Computed values

| Crystal | Case | Theory | Remark | Result |
|---|---|---|---|---|
| gas-phase dissociative ionization e⁻ + SbMe2(NCO) → SbMe2⁺ + NCO + 2 e⁻ | - | ωB97M-V//ωB97X-D3(BJ) | not checked against measurements | thermodynamic energy threshold E<sub>thr</sub> at 0 K 10.96 eV |
| CCHCHCHCCHCHC* → CCHCHCHC* + CHCHC* on Rh(111) precovered with 3.0 I atoms/nm² | surface cell area 1.01 nm² | RPBE//rev-vdW-DF2 | not checked against measurements | reaction energy with each species adsorbed separately -0.72 eV |